Calculations on La3Rh4In4 [Immm, no. 71] with r²SCAN (remark: elastically unstable) yield a ρ of 8.62 g cm⁻³.

With r²SCAN, we obtain for KTl2AlF6 [Fm-3m, no. 225] (remark: elastically unstable) a ρ of 6.03 g cm⁻³.

Calculations on Ag2In6Sn [C2/m, no. 12] with r²SCAN yield a ρ of 7.34 g cm⁻³.

Calculations on GaV4Te8 [F-43m, no. 216] with r2SCAN+rVV10 yield a ρ of 6.32 g cm⁻³.

With r2SCAN+rVV10, we obtain for In5Cl9 [R-3c, no. 167] a ρ of 3.96 g cm⁻³.

With r2SCAN+rVV10, we obtain for WO(P2O7) [Pnma, no. 62] a ρ of 4.43 g cm⁻³.

With r²SCAN, we obtain for Ta2Co2Rh [P4/mbm, no. 127] a ρ of 13.9 g cm⁻³.

Calculations on La3IrSi3 [C2/m, no. 12] with r²SCAN yield a ρ of 6.90 g cm⁻³.